First-principles data

PBEsol predicts that PtPdSi2 (space group Pmn21) (-0.8% biaxial strain in the (001) plane) has a DOS near E$_{F}$ (about ±0.2 eV) of 0.230 states/eV per atom. PBEsol predicts that TaVS$_{5}$ (space group Pm, monoclinic) (pressurized to 9 GPa) has an a-axis length of 4.509 Å, a unit cell dimension b of 3.442 Å, a c-axis lattice parameter of 7.367 Å, a mass density of 5.699 g/cc, a mean distance to the closest neighbouring atom of 2.265 Å and a min. S–1NN distance of 2.200 Å.